gas-phase dissociative electron attachment e⁻ + Me-amd → CH3NCNCH3 + CH3⁻, parent molecule: the neutral radical of the N,N'-dimethylacetamidinato ligand by r2SCAN-D4//ωB97X-D3(BJ) (remark: not checked against measurements) => thermochemical threshold energy at 0 K 1.19 eV